DFT results

Ce2Ru3Ir3B4 (space group P6/mmm), (11-22) surface by r2SCAN -> surface energy 2.29 J/m²
LuRu$_3$B$_2$ (space group No. 191), (21-31) surface by r2SCAN -> surface energy 2.39 J/m²
HfSi (space group Cmcm), (101) surface by r2SCAN -> surface energy 1.62 J/m²
ScRhSb (space group No. 216), (100) surface by r2SCAN -> surface energy 1.29 J/m²
La3CuSnS7 (space group P63), (10-10) surface by r2SCAN -> surface energy 0.60 J/m²
LiHf2N3 (space group Immm), (103) surface by r2SCAN -> surface energy 1.39 J/m²
Sc$_2$Se$_2$S (space group No. 12), (001) surface by r2SCAN+rVV10 -> surface energy 0.79 J/m²
Mg$_2$GeSiN$_4$ (space group No. 31), (120) surface by r2SCAN -> surface energy 1.74 J/m²
NaAg$_8$Al$_4$ (space group No. 139), (101) surface by r2SCAN -> surface energy 0.97 J/m²
Be$_8$PbSn$_7$As$_{12}$P$_4$ (space group No. 1), (100) surface by r2SCAN (remark: may be polar) -> surface energy 0.87 J/m²
BaGe$_4$O$_9$ (space group No. 150), (11-21) surface by r2SCAN -> surface energy 0.91 J/m²
SrGa$_2$Te$_2$Se$_2$ (space group No. 66), (131) surface by r2SCAN+rVV10 -> surface energy 0.40 J/m²